HSE06 run on periclase (magnesium monoxide), nearest-neighbor Na_Mg–V_O pair finished: E(0/+) - E_VBM = 3.14 eV, E_CBM - E(0/+) = 3.40 eV, E(-/0) - E_VBM = 4.44 eV, E_CBM - E(-/0) = 2.10 eV
r2SCAN with HSE06 band edges run on Ag2InGaO4 (P-3m1), H_i finished: E(0/+) - E_VBM = 1.70 eV, E_CBM - E(0/+) = 0.05 eV
HSE06 run on Cd3ZnTe4 (I-42m), Te_Zn finished: E(+/2+) - E_VBM = 0.22 eV, E_CBM - E(+/2+) = 1.49 eV, E(0/+) - E_VBM = 0.46 eV, E_CBM - E(0/+) = 1.25 eV, E(2-/0) - E_VBM = 1.41 eV, E_CBM - E(2-/0) = 0.30 eV
r2SCAN with HSE06 band edges run on SbO(AsO4) (P212121), V_O, 4a site at (0.19, 0.02, 0.81) finished: E(0/2+) - E_VBM = 2.13 eV, E_CBM - E(0/2+) = 1.84 eV, E(-/0) - E_VBM = 3.58 eV, E_CBM - E(-/0) = 0.39 eV
PBE0 run on bixbyite diindium trioxide, nearest-neighbor Zn_In–H_i pair finished: E(0/+) - E_VBM = 0.80 eV
r2SCAN with HSE06 band edges run on Ba2LaSbO6 (R-3), Si_Sb finished: E(2+/3+) - E_VBM = 0.12 eV, E_CBM - E(2+/3+) = 5.74 eV, E(+/2+) - E_VBM = 1.25 eV, E_CBM - E(+/2+) = 4.61 eV, E(-/0) - E_VBM = 1.60 eV, E_CBM - E(-/0) = 4.26 eV
r2SCAN with HSE06 band edges run on Ba4RhSbO8 (Cmmm), Rh_i (remark: further charges may be stable) finished: E(+/2+) - E_VBM = 0.74 eV, E_CBM - E(+/2+) = 1.11 eV
r²SCAN run on alpha-aluminum(III) oxide (R-3c), nearest-neighbor La_Al–Ti_Al pair finished: E(2+/3+) - E_VBM = -0.50 eV, E(+/2+) - E_VBM = -0.09 eV, E(0/+) - E_VBM = 3.80 eV, E(-/0) - E_VBM = 5.34 eV, E(2-/-) - E_VBM = 7.08 eV